Compound  Symmetry  Functional  DOS at the Fermi level [per eV per atom]
Ga8Mg3La3  Immm  DFT-r2SCAN  0.38